Calculated properties

TiPd7 (space group P-6m2); EAM (force field); B0: 169 GPa
HfTiMo2O10 (space group P-1), +1.6% uniaxial strain along [001]; SevenNet-l3i5 (machine-learned potential); strain energy per atom: 2.642 meV atom⁻¹; uniaxial stress (+ tensile, − compressive): 3.225 GPa
ordered In0.875Ga0.125P0.25As0.75 (space group Pmm2), +2% biaxial strain in the (001) plane, other dimensions held; DFT-PBEsol; calculated electronic band gap: 0.0 eV
Li4MgP2 (space group R-3m); MACE-MPA-0 (machine-learned potential); lowest optical-branch frequency at the BZ center (negative for an imaginary mode): 66.84 cm^-1
SrRhCl6 (space group R-3m); DFT (r2SCAN) (remark: doubtful: it includes the strain energy of another functional's geometry); ΔEf: -1.4 eV per atom
K3Zn2F7 (space group I4/mmm); LAK; calculated minimum direct band gap: 6.253 eV
2H-CuGaO2 (space group P63/mmc), -1% uniaxial strain along [0001]; DFT-PBEsol; lowest optical-branch frequency at the BZ center (negative for an imaginary mode): 50.19 cm^-1; mean electronic dielectric constant ε∞: 5.893; directionally averaged long-wavelength refractive index: 2.428
Ca2SrAl2As4 (space group C2/m); PET-MAD-S 1.6 (machine-learned potential); GH: 17.39 GPa; Hill-averaged Young's modulus: 45.87 GPa; Poisson's ratio (Voigt–Reuss–Hill average): 0.319; longitudinal sound velocity vl (polycrystalline): 4.116 km s⁻¹; polycrystalline shear wave velocity: 2.121 km s⁻¹; θD from elastic constants: 242.2 K